DFT results

## AlCuNiZr (P3̄m1)
r2SCAN results
mean density of states in a window of roughly ±0.4 eV centred on EF: 0.487 states/eV per atom